When tetragonal TiPt<sub>5</sub>Zn<sub>4</sub> (P4/mmm, tetragonal) is calculated with r2SCAN, the density of electronic states at ε<sub>F</sub> is 0.35 per eV per atom.
We ran r2SCAN on ZrIr3 (P63/mmc) and found that its density of electronic states at ε<sub>F</sub> is 0.63 per eV per atom.
When orthorhombic CuAl (Pmma, orthorhombic) is calculated with r2SCAN, the density of electronic states at ε<sub>F</sub> is 0.17 per eV per atom.
When orthorhombic PdPt<sub>3</sub>Cu<sub>2</sub> (Fddd, orthorhombic) is calculated with r2SCAN, the density of electronic states at ε<sub>F</sub> is 0.98 per eV per atom.
When BaNiAl6 (P4/mmm) is calculated with r2SCAN, the density of electronic states at ε<sub>F</sub> is 0.26 per eV per atom.
When tetragonal ScRhPtIn (I-4m2, tetragonal) is calculated with r2SCAN, the density of electronic states at ε<sub>F</sub> is 0.26 per eV per atom.
When Zr3Ta (Pmmn) is calculated with r2SCAN, the density of electronic states at ε<sub>F</sub> is 0.86 per eV per atom.
When YRhGe3 (P2/m) is calculated with r2SCAN, the density of electronic states at ε<sub>F</sub> is 0.43 per eV per atom.
We ran r2SCAN on rhombohedral LaB<sub>2</sub>C (R-3m, rhombohedral) and found that its density of electronic states at ε<sub>F</sub> is 0.30 per eV per atom.
We ran r2SCAN on orthorhombic Zr<sub>5</sub>TaRu<sub>6</sub> (Immm, orthorhombic) and found that its density of electronic states at ε<sub>F</sub> is 0.40 per eV per atom.
We ran r2SCAN on TmB₂C₂ (#127) and found that its density of electronic states at ε<sub>F</sub> is 0.16 per eV per atom.
We ran r2SCAN on cubic Zr<sub>3</sub>NiAl<sub>2</sub>N (Fd-3m, cubic) and found that its density of electronic states at ε<sub>F</sub> is 0.27 per eV per atom.